r2SCAN with spin-orbit coupling gives vanadium selenide (V3Se4) [C2/m] (spins: c) an electronic band gap (r2SCAN meta-GGA, SOC included) of 0.00 eV.